First-principles data

At the r2SCAN meta-GGA level, ThZn$_4$ in I4/mmm, tetragonal shows a mean interband ε2 from 800 to 2500 nm of 30.
At the r2SCAN meta-GGA level, PdPtSb4 in P21/c shows a mean interband ε2 from 800 to 2500 nm of 26.
At the r2SCAN meta-GGA level, MnGaGe in P4/nmm shows a mean interband ε2 from 800 to 2500 nm of 29.
According to r2SCAN meta-GGA, Sr2Ag6P5 in I4/mmm has a mean interband ε2 from 800 to 2500 nm of 9.5.